DFT results

| Compound | Space group | Case | Functional | Energy difference ΔE with respect to the P1 arrangement having 67% dissimilar-atom pairs [meV atom⁻¹] |
|---|---|---|---|---|
| Zn5Te2SSe2 | P1 | P1 ordered phase, 50% dissimilar pairs | PET-OMAD-S (machine-learned potential) | 1.317 |